Computed values

- bare W(100), one impact of a neutral 25 eV He atom, incident along the normal, on a line that passes 0.53 Å from W at the top and 1.73 Å from W 1.5 Å below the top, slab at 0 K, at the moment of the greatest force on the projectile: r2SCAN (remark: not checked against measurements; one trajectory, not a mean) E_pot − E_pot(slab at rest, projectile at ∞) 19.11 eV
- (100)-oriented Si slab with a 2×1 reconstruction and every dimer atom singly terminated by Br, one impact of a neutral 50 eV Ar atom, incident along the normal, on a line that passes 0.53 Å from Si 2.5 Å below the top and 1.39 Å from Si 3.8 Å below the top, slab at 0 K, at the moment of the greatest force on the projectile: r2SCAN (remark: not checked against measurements; one trajectory, not a mean) E_pot − E_pot(slab at rest, projectile at ∞) 24.43 eV